Q: What does r²SCAN give for tetragonal LiAgF₄ (I4/mcm, #140)?
A: The mean atomic volume is 11.7 Å3/atom.

Task: estimate the r²SCAN result for orthorhombic K₃TlNbO₃F₃ (Aem2, #39).
Answer: electronic contribution to the dielectric constant from r2SCAN 3.26

Q: What does r²SCAN give for a tetragonal Sr₂₉La₂O₃₂(101) slab (I4/mmm, #139) (remark: may be polar)?
A: The specific surface energy is 0.97 J/m².

Q: What does r²SCAN give for tetragonal Pt₂PdSn (P4/mmm, #123)?
A: The mean atomic volume is 16.2 Å3/atom.

Q: What does HSE06 give for hexagonal GaN (P6cc, #184)?
A: The calculated electronic band gap is 3.04 eV.
In the lab, GaN (hexagonal, P63mc) shows a band gap of 3.4 eV.

Q: What does the study of a defect (r²SCAN+rVV10, against HSE06's band edges) give for Hᵢ in tetragonal HgBeTe₂ (I4̄2d, #122)?
A: The defect formation energy E_f (E_F at midgap, most favorable chemical potentials) is 1.97 eV and the defect formation energy of interstitial hydrogen in the +1 charge state for E_F at the top of the valence band is 1.10 eV.

Task: estimate the HSE06 result for SiOS3 (I-4).
Answer: calculated electronic band gap 3.78 eV

Task: estimate the r²SCAN result for AlSi4C4N (P3m1).
Answer: shear modulus μ 181 GPa and E-modulus 428 GPa

Q: What does HSE06 give for Zn5GeF12 (C2/m)?
A: The calculated electronic band gap is 4.73 eV.

Task: estimate the PBEsol result for tetragonal BaZr₄Tc₃Bi (P4/nmm, #129).
Answer: mass density 8.16 g/cm^3, energy above the convex hull of competing phases 9 meV/atom and DOS at E_F 0.76 per eV per atom

Q: What does r²SCAN+rVV10 give for Ba3InAs3 (Pnma)?
A: The formation enthalpy is -1.23 eV/atom.

Q: What does r²SCAN+rVV10 give for tetragonal CsIr₂P₂ (I4/mmm, #139)?
A: The magnetic moment per atom is 0.00 μB per atom.